brownmillerite In2Sr2O5 (space group Ima2, orthorhombic), uniaxial [001] strain of +2%, laterally clamped; r2SCAN meta-GGA; lowest q = 0 optical phonon frequency ν_opt (minus sign if imaginary) 67.37 cm^-1; ⟨ε∞⟩ 3.877; directionally averaged long-wavelength refractive index 1.969
InCoRuSc (space group F-43m, cubic); DFT (PBEsol); lowest q = 0 optical phonon frequency ν_opt (minus sign if imaginary) 144.0 cm^-1